Simulation summary

r²SCAN+rVV10 run on hydroxylated (101) face of α-cristobalite SiO2 with 4.9 OH nm⁻² present as single silanols, band of the Si-O stretch of OH bonded to Si (mixed with the bend of OH bonded to Si; motion of the slab's own bonds; 6 modes per cell) at the reacting site before the step O-H* + HfCp(NMe2)3 → O-Hf(C5H5)(NMe2)2* + HNMe2, 1.6 nm² supercell (remark: such values missed their lab check in r2SCAN+rVV10) finished: intensity-weighted centroid of the harmonic frequencies = 916 cm⁻¹, harmonic frequency with H replaced by D = 879 cm⁻¹
PBEsol run on hydroxyl-covered (0001) face of alpha-Al2O3 with 15.3 bridged OH groups/nm², band of the scissor of CH2 bonded to C and Zn (one mode per cell) at the reacting site after the step O-SiMe3* + ZnEt2 → O-ZnEt* + SiMe3Et (earlier: SiMe3(NMe2) binds at O-H and loses NMe2 as HNMe2), 1.4 nm² supercell (remark: such values missed their lab check in r2SCAN+rVV10; another conformer than in r2SCAN+rVV10; the product may have lower forms) finished: ν̃_harm = 1387 cm⁻¹
rev-vdW-DF2 run on a-InGaZnO4 terminated by OH at an areal density of 6.9 nm⁻², band of the Si-O stretch of O bonded to Ga and Si (one mode per cell) at the reacting site after the step O-SiH2(NHtBu)* + H2O → O-SiH2(OH)* + tBuNH2 (earlier: SiH2(NHtBu)2 binds at O-H and loses NHtBu as tBuNH2), 1.2 nm² supercell (remark: such values missed their lab check in r2SCAN+rVV10; one small patch, and a learned potential made the glass; the product may have lower forms) finished: ν̃_harm = 978 cm⁻¹
r²SCAN+rVV10 run on Rh(111) (clean), band of the bend of NH bonded to N and two Rh (the higher in wavenumber of 2 such; one mode per cell) at the reacting site after the step N2H4 → NHNH2* + H* (N2H4 dissociates at a bond to H), 1.0 nm² supercell (remark: such values missed their lab check in r2SCAN+rVV10; the product may have lower forms) finished: ν̃_harm = 1312 cm⁻¹, harmonic frequency with H replaced by D = 1026 cm⁻¹
r²SCAN+rVV10 run on β-Si3N4(0001) with 6.0 OH and 6.0 NH per nm², band of the O-H stretch of hydrogen-bonded OH bonded to Si (one mode per cell) at the reacting site after the step O-H* + HfCl4 → O-HfCl3* + HCl, 1.5 nm² cell (remark: such values missed their lab check in r2SCAN+rVV10; the product may have lower forms) finished: ν̃_harm = 3685 cm⁻¹, harmonic frequency with H replaced by D = 2681 cm⁻¹
r²SCAN+rVV10 run on bare Al(111), band of the symmetric Si-C stretch of CH3 bonded to Si (one mode per cell) at the reacting site before the step SiMe3* → SiMe2* + Me* (earlier: SiMe3(NMe2) dissociates at its bond to NMe2), 1.1 nm² cell (remark: such values missed their lab check in r2SCAN+rVV10) finished: ν̃_harm = 616 cm⁻¹, harmonic frequency with H replaced by D = 554 cm⁻¹
rev-vdW-DF2 run on Ru(0001) (clean), band of the antisymmetric C-H stretch of CH3 bonded to Si (2 modes per cell) at the reacting site before the step SiMe3* → SiMe2* + Me* (earlier: SiMe3(NMe2) dissociates at its bond to NMe2), 1.0 nm² supercell (remark: such values missed their lab check in r2SCAN+rVV10) finished: intensity-weighted centroid of the harmonic frequencies = 2999 cm⁻¹
RPBE at r²SCAN's lattice run on wurtzite gallium mononitride (space group P63mc), B at the Ga position next to As at the N position, charge +2, C1 symmetry, local vibrational mode: the 3rd highest of 8, mostly of atoms other than the defect's B (remark: may lie within the host's longitudinal optical band) finished: ν_harm = 765 cm⁻¹
rev-vdW-DF2 run on bare Mo(110), band of the symmetric stretch of H bonded to B and Mo (mixed with the antisymmetric Mo-B stretch of B bonded to four Mo; antisymmetric stretch of H bonded to B and Mo; the 3rd highest in wavenumber of 3 such; one mode per cell) at the reacting site after the step BH3 → BH2* + H*, 1.1 nm² cell (remark: such values missed their lab check in r2SCAN+rVV10; the product may have lower forms) finished: ν̃_harm = 648 cm⁻¹
r²SCAN+rVV10 run on hydroxylated monoclinic HfO2(001), with 7.6 bridging OH per nm², band of the O-H stretch of hydrogen-bonded OH bonded to two Hf (4 modes per cell), 1.1 nm² cell (remark: such values missed their lab check in r2SCAN+rVV10) finished: intensity-weighted centroid of the harmonic frequencies = 3440 cm⁻¹, harmonic frequency with H replaced by D = 2504 cm⁻¹
RPBE at r²SCAN's lattice run on zinc-blende ZnS, H interstitial next to Cl at the S position, charge 0, C2v symmetry, local vibrational mode: the 2nd highest of 4, a bend or wag of H across its bonds to Zn and Zn finished: vibrational wavenumber in the harmonic approximation using a cell with 64 sites and a single k point = 849 cm⁻¹
r²SCAN+rVV10 run on H/Si(100)-(2×1) at 1 ML coverage (one H on each dimerized Si), loss peak (mostly the Si-H stretch of SiH bonded to three Si) in the infrared difference spectrum (after less before, reacting groups only, field normal to the surface, 20 cm-1 line width) of the step Si-H* + Ru(EtCp)(dmpd) → Si-Ru(EtCp)* + Hdmpd (dmpd = 2,4-dimethylpentadienyl), 1.2 nm² supercell (remark: the product may have lower forms) finished: ν̃_harm = 2164 cm⁻¹
PBEsol run on diamond-cubic germanium (space group Fd-3m), Li interstitial, at the measured lattice, charge +1, Td symmetry, local vibrational mode: the only one, 3-fold degenerate finished: vibrational wavenumber in the harmonic approximation using a cell with 64 sites and a single k point = 360 cm⁻¹
HSE06 at r²SCAN's lattice run on zinc-blende carborundum, B at the Si position next to Al at the Si position, 3C polytype, charge -1, Cs symmetry, local vibrational mode: the highest of 2, mainly a stretch of C-B, in a phonon gap (remark: its lab check passed, but had no case like this) finished: ν_harm = 720 cm⁻¹
PBEsol at r²SCAN's lattice run on zinc-blende aluminium arsenide (space group F-43m), O at the As position next to C at the As position, charge 0, Cs symmetry, local vibrational mode: the highest of 12 found about its light atoms, mainly a stretch of Al-C (remark: further local modes may be missing) finished: vibrational wavenumber in the harmonic approximation using a cell with 64 sites and a single k point = 674 cm⁻¹